Calculated properties

* Ti$_2$Pt$_9$Ge (P4/mmm), neutral titanium vacancy, 24-atom simulation cell: hybrid DFT (HSE06) D(E) averaged from about 0.4 eV below to about 0.4 eV above E$_F$ 0.430 states/eV per atom
* Zn$_2$SbNi$_3$O$_8$ (R$\bar{3}$m), substitutional indium on the zinc site, 1/4 substitution: hybrid DFT (HSE06) (remark: not the ground state) D(E) averaged from about 0.4 eV below to about 0.4 eV above E$_F$ 0.131 states/eV per atom, spin polarisation in the vicinity of the Fermi level 99.92 %, cell spin magnetic moment 11 μ_B, largest local spin magnetic moment μ$_{spin}$ 1.669 μ_B
* ZrTa$_5$C$_6$ (Cmmm): PET-MAD-S 1.6 (machine-learned potential) wavenumber of the lowest-lying optical phonon at the Brillouin zone centre (negative if imaginary) 72.75 cm-1
* Cd$_4$Zn$_2$S$_3$Te$_3$ (P3m1), neutral oxygen at an interstitial site, 36-atom host supercell, chemical potentials taken from the elemental phases: hybrid DFT (HSE06) (remark: doubtful: it includes the strain energy of another functional's geometry) E$_{form}$ 0.23 eV
* YRh$_2$Sn (P6$_3$/mmc), neutral rhodium-on-yttrium antisite, 32-atom simulation cell: r²SCAN+SOC D(E) averaged from about 0.4 eV below to about 0.4 eV above E$_F$ 0.691 states/eV per atom
* Ca5LaN4 (C2/m), (100) surface, 15.2 Å film: DFT (LDA) D(E) averaged from about 0.2 eV below to about 0.2 eV above E$_F$ 0.347 states/eV per atom
* TiSiC$_2$(11$\bar{2}$0) slab (R3m), 7.9 Å slab: hybrid DFT (HSE06) (remark: doubtful: the cells may differ in a second way, such as a distortion that only some of them made, so their differences needn't come from the stated change) CBM depth below vacuum 3.68 eV
* WRu$_2$Ga (P4/mmm), substitutional tin on the gallium site, 1/8 substitution: BEEF-vdW D(E) averaged from about 0.4 eV below to about 0.4 eV above E$_F$ 0.642 states/eV per atom